Simulation summary

CrRh8 [I4/mmm, no. 139] was studied in r²SCAN, where its mean spins by Hirshfeld partitioning (Cr) equals 2.49 μB. Y2CoNi [P21/m, no. 11] was studied in r²SCAN, where its mean spins by Hirshfeld partitioning (Co) equals 1.20 μB. Y5Co2Ag [I4/mcm, no. 140] was studied in r²SCAN, where its mean spins by Hirshfeld partitioning (Co) equals 0.86 μB. Within r²SCAN, Zr2Mn3Ga [R-3m, no. 166] (remark: With all its spins parallel, the crystal lies 55 meV per spin above this order in r2SCAN, which is far more than in the model. So its spins don't follow the model, and none of these values can be relied on) is found to have a mean spins by Hirshfeld partitioning (Mn) of 3.32 μB. Within r²SCAN, Sc6CrBi2 [P-62m] is found to have a mean spins by Hirshfeld partitioning (Cr) of 3.07 μB. Within r²SCAN, ThFe2Al10 [Cmcm, no. 63] (remark: The state that began with all its spins parallel has lost its moments, and lies 9.6 meV per spin above this order in r2SCAN, which is far less than parallel spins do in the model. So its spins don't follow the model, and none of these values can be relied on) is found to have a mean spins by Hirshfeld partitioning (Fe) of 1.01 μB. Within r²SCAN, Zr4FeGa [P4/mcc, no. 124] is found to have a mean spins by Hirshfeld partitioning (Fe) of 2.02 μB. Ti2MnCo [Fm-3m, no. 225] was studied in r²SCAN, where its mean spins by Hirshfeld partitioning (Co) equals 0.81 μB.